(101)-oriented α-cristobalite SiO2 with a single-silanol surface concentration of 4.9 × 10¹⁴ cm⁻², surface O atom (bonded to Si, and to Hf of the adsorbate; 0.4 Å below the adsorbate-free surface's top heavy atom) beside the adsorbed product of the step O-Hf(C5H5)(NMe2)2* + O3 → O-Hf(NMe2)2(C5H5O3)* (earlier: HfCp(NMe2)3 binds at O-H and loses NMe2 as HNMe2), coverage 0.61 per nm²
functional: HSE06 ΔSCF on r²SCAN+rVV10 geometries
remark: its lab check passed, but had no case like this; the product may have lower forms
oxygen 1s ionisation energy referred to the adsorbate-free surface's vacuum level after calibration against a single measured line: 536.71 eV
ΔBE(O 1s) vs. the substrate peak: -1.24 eV